4H-carborundum in P6₃mc, zinc atom occupying a silicon lattice site, 4H phase, defect on the Si h site, charge state -2, without free-carrier scattering, orientationally averaged / PBEsol (partly with r²SCAN force constants) + T-matrix and Boltzmann transport (remark: the same calculation in r2SCAN missed its lab check on dopants that give free carriers; the defect's scattering is probably a little low; from a small supercell, whose images affect the defect strongly) / κ_lat(300 K) at a defect concentration of 1×10¹⁷ cm⁻³: 423 W/mK / lattice thermal conductivity (LTC) with 1 × 10^18 defects/cm^3 at room temperature: 404 W/mK / κph (T = 300 K, n_def = 1 × 10¹⁹ cm⁻³): 329 W/mK / phonon thermal conductivity at room temperature and a defect density of 1 × 10²⁰ cm⁻³: 192 W/mK / lattice thermal conductivity κL (300 K, 1e21 defects/cm³): 85.7 W/mK